DFT results

compound	space group	system	functional	remark	E_surf [J/m²]
Y2Sc2InN5	C2/m	(100) surface, 19.2 Å film	r2SCAN+SOC	doubtful: it includes the strain energy of another functional's geometry	2.9